Computed values

At the r2SCAN + T-matrix and Boltzmann transport level, the point defect Na_B in BN [F-43m, #216] (charge state -2, free-carrier scattering neglected, defect concentration 1 × 10²⁰ cm⁻³) (remark: this method missed its lab check on dopants that give free carriers; the defect's scattering is probably a little low) shows a LTC at 300 K with the defect modelled solely by changes in interatomic force constants of 352 W/m-K.

According to r2SCAN + T-matrix and Boltzmann transport, the point defect H_N in wurtzite GaN [P63mc, #186] (neutral defect, hydrogen relaxed off-site into a vacancy–interstitial-like configuration, averaged over crystal directions) (remark: this method missed its lab check) has a κ_ph (T = 300 K, n_def = 1 × 10¹⁷ cm⁻³) of 239 W/m-K, a 300 K lattice thermal conductivity at a defect density of 1E18 cm-3 of 231 W/m-K, a 300 K lattice thermal conductivity at a defect density of 1E19 cm-3 of 182 W/m-K and a lattice thermal conductivity at 300 K for a defect concentration of 1 × 10²⁰ cm⁻³ of 81.1 W/m-K.

At the r2SCAN + T-matrix and Boltzmann transport level, the point defect Fe_Al in sapphire (Al2O3) (neutral charge state, spin moment 5 μ_B, defect density 1×10²⁰ cm⁻³) (remark: this method missed its lab check; leaves out scattering by the defect's spin or reorientation) shows a κ_L (⊥ c, 300 K) of 34.3 W/m-K and a lattice contribution to the thermal conductivity in the c direction at 300 K of 35.2 W/m-K.

At the HSE06 (partly with r2SCAN force constants) + T-matrix and Boltzmann transport level, the point defect In_Si in beta-N4Si3 (orientationally averaged, 1×10²⁰ cm⁻³ defects in the -3 charge state, In displaced on relaxation into an interstitial–vacancy-like pair, without phonon–carrier scattering) (remark: the same calculation in r2SCAN missed its lab check on dopants that give free carriers; this method makes the pure crystal's conductivity far too high) shows a κ_L (300 K, defect mass perturbation only) of 87.6 W/m-K.

According to PBEsol (partly with r2SCAN force constants) + T-matrix and Boltzmann transport, interstitial Li in zinc-blende GaAs [F-43m] (charge +1, no free-carrier scattering) (remark: the same calculation in r2SCAN missed its lab check on dopants that give free carriers; the defect's scattering is probably a little low) has a κ_ph (T = 300 K, n_def = 1 × 10¹⁷ cm⁻³) of 35.9 W/m-K, a 300 K lattice thermal conductivity at a defect density of 1E18 cm-3 of 35.9 W/m-K, a 300 K lattice thermal conductivity at a defect density of 1E19 cm-3 of 35.2 W/m-K, a lattice thermal conductivity at 300 K for a defect concentration of 1 × 10²⁰ cm⁻³ of 30.8 W/m-K and a κ_ph (T = 300 K, n_def = 1 × 10²¹ cm⁻³) of 19.9 W/m-K.

According to r2SCAN + T-matrix and Boltzmann transport, Sn on In's site in bixbyite In2O3 [Ia-3] (S6-symmetric In site, charge +1, no free-carrier scattering, 1e20 defects/cm³) (remark: this method missed its lab check on dopants that give free carriers; the defect's scattering is probably a little low) has a lattice contribution to thermal conductivity at 300 K including boundary scattering with L_b = 20 nm of 3.76 W/m-K, a lattice contribution to thermal conductivity at 300 K including boundary scattering with L_b = 100 nm of 6.33 W/m-K and a lattice contribution to thermal conductivity at 300 K including boundary scattering with L_b = 1000 nm of 10.7 W/m-K.

According to HSE06 (partly with r2SCAN force constants) + T-matrix and Boltzmann transport, the point defect Ca_Ge in zinc-blende Ge0.5Si0.5 (chemically ordered cell, net defect charge -2, Ca relaxes away from the substitutional site, carrier scattering of phonons omitted) (remark: the same calculation in r2SCAN missed its lab check on dopants that give free carriers; from a small supercell, whose images affect the defect strongly; the real, disordered material conducts heat much less well) has a κ_ph (T = 300 K, n_def = 1 × 10¹⁷ cm⁻³) of 131 W/m-K, a 300 K lattice thermal conductivity at a defect density of 1E18 cm-3 of 120 W/m-K, a 300 K lattice thermal conductivity at a defect density of 1E19 cm-3 of 79.9 W/m-K and a lattice thermal conductivity at 300 K for a defect concentration of 1 × 10²⁰ cm⁻³ of 32.4 W/m-K.

According to PBEsol (partly with r2SCAN force constants) + T-matrix and Boltzmann transport, the point defect Au_Si in diamond cubic Si (charge state +1, free-carrier scattering neglected, defect concentration 1 × 10²⁰ cm⁻³) (remark: the same calculation in r2SCAN missed its lab check on dopants that give free carriers; rough, as its electronic state depends on the k-points; the force constants are rough; sensitive to a small gap between the defect's levels) has a κ_L (300 K, defect mass perturbation only) of 50.5 W/m-K and a LTC at 300 K with the defect modelled solely by changes in interatomic force constants of 35.3 W/m-K.